Calculated properties

Ni2Al3 intermetallic in P-3m1, No. 164, F_i, lowest-energy F interstitial, CN = 2 Al, off-lattice displacement of host Ni, F referenced to gas-phase F2 by r2SCAN+rVV10 on rescaled r2SCAN geometries (remark: not checked against measurements) → energy of solution ΔE_sol (ZPE not included) -2.68 eV, solution energy E_sol with r²SCAN ZPE -2.66 eV
RhAl intermetallic in Pm-3m, No. 221, Y_Al by PBEsol on r2SCAN geometries (remark: not checked against measurements) → defect formation energy of dissolved Y, chemical potentials fixed by bulk Y and bulk Al 1.51 eV